Computed values

Q: What does DFT (r2SCAN) give for Zr5C4 (C2/m)?
A: The net magnetic moment μ is 0.00 μ_B/atom.

Q: What does r2SCAN+rVV10 give for Bi14SnTcAs8S12 (P3m1)?
A: The B0 is 40 GPa.

Task: estimate the DFT (r2SCAN) result for the (10-14) face of Zr3Ni6Al2 (P-6m2) (NM calculation).
Answer: surface energy γ 1.95 J m-2

Task: estimate the DFT (r2SCAN) result for Ba3Nb5O15 (P4/mbm).
Answer: elongation ratio of the Wulff shape 1, particle flatness (Wulff model) 1.05, weighted surface energy γ̄ (Wulff shape) 1.06 J m-2, E_form (5 nm NP) -3.003 eV/atom and equilibrium crystal shape (ECS) sphericity Ψ 0.93